Computed values

compound  space group  case  functional  remark  result
monoclinic Ti4CN3  #10  -  PBEsol+DMFT  -  maximum long-time d-shell magnetic moment in the paramagnetic phase 0.074 μB; highest instantaneous on-site magnetic moment of the d electrons 1.465 μB; mass enhancement m*/m 1.133
monoclinic Au5V  #10  -0.75% biaxial strain parallel to (001)  PBEsol+DMFT  -  maximum long-time d-shell magnetic moment in the paramagnetic phase 3.153 μB; highest instantaneous on-site magnetic moment of the d electrons 3.353 μB
trigonal WNb2  #164  -  PBEsol+DMFT  -  maximum long-time d-shell magnetic moment in the paramagnetic phase 0.093 μB; highest instantaneous on-site magnetic moment of the d electrons 1.722 μB; mass enhancement m*/m 1.075
Ti6O  P-31m  -1% uniaxial strain along [11-20]  PBEsol+DMFT  -  maximum long-time d-shell magnetic moment in the paramagnetic phase 0.116 μB; highest instantaneous on-site magnetic moment of the d electrons 1.649 μB; mass enhancement m*/m 1.242
LaNiO4  P-1  -1% uniaxial strain along [001]  PBEsol+DMFT  -  maximum long-time d-shell magnetic moment in the paramagnetic phase 1.045 μB; highest instantaneous on-site magnetic moment of the d electrons 1.357 μB
delafossite CoPdO2  #166  under 7.5 GPa  PBEsol+DMFT  -  maximum long-time d-shell magnetic moment in the paramagnetic phase 0.071 μB; highest instantaneous on-site magnetic moment of the d electrons 1.026 μB; mass enhancement m*/m 1.208
cubic GaIrNbLi  #216  -  PBEsol+DMFT  -  maximum long-time d-shell magnetic moment in the paramagnetic phase 0.019 μB; highest instantaneous on-site magnetic moment of the d electrons 1.710 μB
hexagonal Ga2Al3CoNb3  #189  lattice parameters set to Nb3CoAl3Si2 values  PBEsol+DMFT  -  maximum long-time d-shell magnetic moment in the paramagnetic phase 0.309 μB; highest instantaneous on-site magnetic moment of the d electrons 1.754 μB; mass enhancement m*/m 1.245
trigonal SnIn2Rh2  #164  -  PBEsol+DMFT  -  maximum long-time d-shell magnetic moment in the paramagnetic phase 0.049 μB; highest instantaneous on-site magnetic moment of the d electrons 1.133 μB; mass enhancement m*/m 1.078
LaNi2Ge  R-3m  -  PBEsol+DMFT  -  maximum long-time d-shell magnetic moment in the paramagnetic phase 0.069 μB; highest instantaneous on-site magnetic moment of the d electrons 0.990 μB; mass enhancement m*/m 1.218
tetragonal Sn4CoFe  #97  -  PBEsol+DMFT  -  maximum long-time d-shell magnetic moment in the paramagnetic phase 1.374 μB; highest instantaneous on-site magnetic moment of the d electrons 2.102 μB; mass enhancement m*/m 2.624
cubic Ni3MnS4  #215  -0.75% biaxial strain parallel to (110)  PBEsol+DMFT  -  maximum long-time d-shell magnetic moment in the paramagnetic phase 0.117 μB; highest instantaneous on-site magnetic moment of the d electrons 1.985 μB; mass enhancement m*/m 1.342
cubic Co3Hf  #221  lattice parameters set to HfIr3 values  PBEsol+DMFT  -  maximum long-time d-shell magnetic moment in the paramagnetic phase 0.843 μB; highest instantaneous on-site magnetic moment of the d electrons 1.609 μB; mass enhancement m*/m 2.722
orthorhombic Ti5Te  #65  under 8 GPa  PBEsol+DMFT  -  maximum long-time d-shell magnetic moment in the paramagnetic phase 0.365 μB; highest instantaneous on-site magnetic moment of the d electrons 1.695 μB; mass enhancement m*/m 1.269
perovskite NiLiH3  -  -  PBEsol+DMFT  -  maximum long-time d-shell magnetic moment in the paramagnetic phase 0.047 μB; highest instantaneous on-site magnetic moment of the d electrons 0.955 μB; mass enhancement m*/m 1.192
TiCuAl2  Fm-3m  -  PBEsol+DMFT  -  maximum long-time d-shell magnetic moment in the paramagnetic phase 0.584 μB; highest instantaneous on-site magnetic moment of the d electrons 1.791 μB; mass enhancement m*/m 1.444
3R-MoSe2  #160  uniaxially strained by -0.75% along [11-20]  PBEsol+DMFT  -  maximum long-time d-shell magnetic moment in the paramagnetic phase 0.039 μB; highest instantaneous on-site magnetic moment of the d electrons 1.753 μB
La2InFeO6  R-3  -  PBEsol+DMFT  not the ground state  maximum long-time d-shell magnetic moment in the paramagnetic phase 4.687 μB; highest instantaneous on-site magnetic moment of the d electrons 4.717 μB
PdAgO2  Pmmm  -  PBEsol+DMFT  -  maximum long-time d-shell magnetic moment in the paramagnetic phase 0.009 μB; highest instantaneous on-site magnetic moment of the d electrons 0.869 μB; mass enhancement m*/m 1.016
V4C2AsSe  P-6m2  -  PBEsol+DMFT  -  maximum long-time d-shell magnetic moment in the paramagnetic phase 0.268 μB; highest instantaneous on-site magnetic moment of the d electrons 1.819 μB; mass enhancement m*/m 1.276
cubic NiTa3  #223  -  PBEsol+DMFT  -  maximum long-time d-shell magnetic moment in the paramagnetic phase 0.056 μB; highest instantaneous on-site magnetic moment of the d electrons 1.092 μB; mass enhancement m*/m 1.074
cubic ZnCoRhTi  #216  under 20 GPa  PBEsol+DMFT  -  maximum long-time d-shell magnetic moment in the paramagnetic phase 0.070 μB; highest instantaneous on-site magnetic moment of the d electrons 1.583 μB; mass enhancement m*/m 1.211
VW3  P4/mmm  -  PBEsol+DMFT  -  maximum long-time d-shell magnetic moment in the paramagnetic phase 0.069 μB; highest instantaneous on-site magnetic moment of the d electrons 1.782 μB; mass enhancement m*/m 1.070
tetragonal TiZrSi  #129  -  PBEsol+DMFT  -  maximum long-time d-shell magnetic moment in the paramagnetic phase 0.296 μB; highest instantaneous on-site magnetic moment of the d electrons 1.655 μB; mass enhancement m*/m 1.233